Calculated properties

formula, symmetry, case, functional, remark, result
adlayer of vtms on Al/Cu-terminated θ-CuAl2(101), -, "1.88 nm² cell, vtms: vinyltrimethylsilane, SiC5H12", r²SCAN+rVV10//rev-vdW-DF2, "not checked against measurements; the surface itself rearranges; a forced packing, past saturation", "E_ads per adsorbate at 3.7 nm⁻² (average, negative = bound) -0.57 eV; E_ads per adsorbate at 4.3 nm⁻² (average, negative = bound) -0.14 eV"
cation–anion co-doped tetragonal Hf₀.₅Zr₀.₅O₂ (P42/nmc) with Al on 6.25% of cation sites and Cl on 3.12% of anion sites, -, "fully relaxed Hf₁₅Zr₁₅Al₂O₆₂Cl₂ supercell, one special quasi-random structure", HSE06, "not checked against measurements; the tetragonal cell is distorted, and is tetragonal only on average", "min(apc, bpc, cpc) 5.095 Å; intermediate pseudocubic lattice parameter 5.095 Å; longest pseudocubic lattice parameter 5.266 Å"
wurtzite GaN with Mg on 37.5% of the cation sites and W on 12.5% of the cation sites, -, "stress-free, one quasi-random Ga24Mg18W6N48 cell, uniform polarization reversal through the layered hexagonal structure", PBEsol, not checked against measurements; an electronic state is unsure, ΔEsw (switching barrier) 107.8 meV per formula unit; energy difference between the reversed and initial states at fixed dopant positions 16.7 meV per formula unit
amorphous indium-zinc oxide (5:1 In:Zn), -, "12 non-hydroxyl O atoms (those within 4 Å of the defect) at interstitial H (charge +1; as a hydroxyl; nearest metals Zn at 2.5 Å, Zn at 2.5 Å, In at 2.7 Å, In at 2.7 Å and In at 2.8 Å)", r2SCAN, "not checked against measurements; a learned potential made the glass; without the cell's charged background, about 0.2 eV higher per unit of positive charge", average defect-induced change in the initial-state O 1s binding energy of the same atoms -0.08 eV
Ti(CH₃)Cl on the Si/Ti-terminated (0001) surface of Ti₅Si₃, -, -, rev-vdW-DF2, the program warned about an electronic state, internal Ti-Cl bond length of the adsorbate 2.41 Å
Cu_6/GaAs(110) (clean surface), -, "most stable structure located, not reacted with the substrate", r²SCAN+rVV10, "this method missed its lab check; an atom lies within the surface; the intact adatom is only metastable; a larger cell may hold a lower, longer shape; rests on an intact structure that is metastable against reacting with the surface", island binding energy per atom with respect to well-separated adatoms (> 0 if bound) 0.70 eV
the gas-phase dissociative electron attachment e⁻ + LaCl2(NEt2) → LaCl2 + NEt2⁻, -, -, ωB97M-V//ωB97X-D3(BJ), not checked against measurements, reaction threshold energy from thermochemistry at 0 K 3.13 eV
α-CaF₂, -, Ca-site Ba, r2SCAN, this charge state isn't settled, "Ba–F nearest-neighbour bond length for charge +1 2.52 Å; distance of the Ba atom from the lattice site, charge +1 0.05 Å"
rutile GeO2, P42/mnm, "Tc on Ge's site, charge -1, spin 1, about D2h symmetry", HSE06, -, combined contribution of all germanium atoms to the net spin magnetisation 0.01 electrons; combined contribution of all oxygen atoms to the net spin magnetisation 0.36 electrons; combined contribution of all technetium atoms to the net spin magnetisation 1.62 electrons
(325̄1) twin in hcp Zr, -, -, RPBE, not checked against measurements; may depend on the cell's size, W_sep (work of separation) 2.54 J/m^2
bare TiO₂ anatase (001), -, "etch step *TiCl3 + HCl(g) → *TiCl3-Cl + H (on 1 Cl) (HCl splitting its H-Cl bond; once the site has reacted with 3 HCl), 1.28 nm² surface cell", rev-vdW-DF2//r²SCAN+rVV10, "not checked against measurements; other bonds change too; the product isn't quite the equation's; the surface is metastable, as it has a lower form", reaction energy referenced to the separated reactants -0.61 eV
bare Al(111), -, "ordered monolayer of the phosphonic acid C6H7O3P (R-PO(OH)2 → RPO3H* + ½ H2, R = phenyl), 4.15 molecules per nm², 2 per cell", r²SCAN+rVV10 on rev-vdW-DF2 geometries, not checked against measurements, bare-substrate work function 4.15 eV
bare RuAl(110) surface, -, "C atom (in C2H5N; bonded to 2 H and N, and to Ru of the surface) of reacted Ta(NMe2)5 (split into C8H24N4Ta (on Al and Ru), C2H5N (on Al and Ru) and H (on Ru)), at a coverage of 1.00/nm²", PBEsol ΔSCF on r²SCAN+rVV10 geometries, not checked against measurements; other products may be lower, "C 1s BE shift (adsorbate-free surface WF added, ref. C bonded to 3 H and N in PDMAT gas) -0.93 eV"
H grain-boundary diffusion in the Σ = 11 (113)[11̄0] symmetric tilt GB of FCC Ag, -, -, RPBE, the same calculation in r2SCAN missed its lab check, "relative energy of substitutional H, referenced to the most stable H state there 0.45 eV; energy of interstitial H above the most favourable H configuration there 0.00 eV"
reaction Ru(Me-amd)2(CO)2* → Ru(CH3NC(CH3)NCH2)(Me-amd)(CO)2* + H* on Ru(0001) precovered with 5.7 CO per nm², -, "1.59 nm² cell, Me-amd: N,N'-dimethylacetamidinate", harmonic transition-state theory on RPBE//rev-vdW-DF2, "may be too fast, as any rise to the separated fragments isn't counted", "log10(reaction probability per collision from the gas) at 300 °C, site blocking by the layer ignored -28.8"
aqueous equilibrium [Ce(H2O)9]⁴⁺ + SO4²⁻ ⇌ [Ce(SO4)(H2O)7]²⁺ + 2 H2O, -, "ligand, in any protonation state: sulfate", LC-ωPBE-D3(BJ)/SMD//B3LYP-D4 with no outer waters, the same calculation in ωB97M-V/SMD missed its lab check; the method's mean absolute error on like measurements is 10.4 log units, binding constant expressed as log10 K at 25 °C 22.2
"Sr single atom on pristine GaSe monolayer, free-standing", -, activated state for permeation through the membrane, r²SCAN+rVV10, -, E_def of the sheet 3.97 eV
a shorted capacitor of polar (Pca21) Hf0.5Zr0.5O2 (001) between Mo(110) electrodes, -, "8 cation planes thick, ordered alloy, bcc Mo strained to fit the film, abrupt single-domain model, polarization counted from cubic fluorite, with Mo in place of all the outermost cations and 1 O added for each outermost cation at its top interface, polarized toward the top interface", r²SCAN+rVV10, not checked against measurements, "out-of-plane polarization Pz of the film's central structure, evaluated at zero field with cubic fluorite as the reference 60.2 μC/cm2; displacement field D in the middle of the film 62.0 μC/cm2; out-of-plane strain at the film center relative to bulk with the same in-plane lattice parameters -0.3 %; bulk value of the average out-of-plane cation–anion polar shift 0.29 Å"
bare RuO₂(110) surface, -, "ordered monolayer of the phosphonic acid C8H19O3P (R-PO(OH)2 → RPO3H* + H*, R = octyl, H* on a surface anion), grafting density 3.4 molecules/nm², 2 per simulation cell", rev-vdW-DF2, "not checked against measurements; r2SCAN+rVV10's magnetism here may be an artefact; without spin, though the layer may be magnetic", "grafting energy per molecule from the vapour onto the ungrafted surface (favourable when negative) -3.60 eV; ΔE_rxn per unit area (vs uncoated surface + gas, negative if exothermic) -12.2 eV/nm²"
reaction Si2H6* → 2 SiH3* on Ni/Si-terminated NiSi(111) precovered with 1.3 iPr-amd per nm², -, "1.54 nm² cell, iPr-amd: N,N'-diisopropylacetamidinate", r²SCAN+rVV10//rev-vdW-DF2, the same calculation in rev-vdW-DF2 missed its lab check on clean surfaces' barriers; it binds differently on the clean surface; the clean surface's cell may differ in width, "transition-state destabilisation relative to the clean surface, both energies referenced to the gas (positive = less stable) 0.03 eV"
reactant complex of the gas-phase protolysis Rh(Me-amd)(CO)2 + HBr → RhBr(CO)2 + HMe-amd, -, "singlet; HMe-amd: N,N'-dimethylacetamidine, Me-amd: N,N'-dimethylacetamidinate", ωB97X-D3(BJ), -, "ΔS(298 K, 1 bar) relative to separated reactants -140.7 J/(mol K); rhodium–hydrogen interatomic distance for the additional bond joining the reactants 2.03 Å; Rh-H Mayer bond order (extra bond between the reactants) 0.13; q_Hirshfeld (first reactant fragment) 0.12 e"
cubic BN, -, "B-site Cr, charge 0, spin 3/2, about C2v symmetry, nucleus: N with 3 B at 1.49 to 1.53 Å and 1 Cr at 1.81 Å, 1.81 Å from the atom with the most spin, mean of 2 alike", r²SCAN on HSE06 geometries, -, ¹⁴N quadrupole coupling constant e²qQ/h -2.47 MHz; Voronoi atomic spin population ρ 0.062 electrons
macedonite (TiPbO₃), -, "Ti-site W, chemical potentials referenced to the elemental phases", HSE06, a hybrid suits this metal reservoir poorly; not checked against measurements, "E_f(q = +2, EF = E_VBM) -0.21 eV"
AlN(101̄0) surface with each top-layer Al capped by one OH and each top-layer N by one H, -, "band of the bend of OH bonded to Al and Mo (mixed with the bend of NH bonded to three Al; one mode per cell) at the reacting site after the step O-H* + MoO2Cl2 → O-MoO2Cl* + HCl, cell area 0.9 nm²", r²SCAN+rVV10, not checked against measurements; the product may have lower forms, IR intensity per cell with the field normal to the surface 8.3 km/mol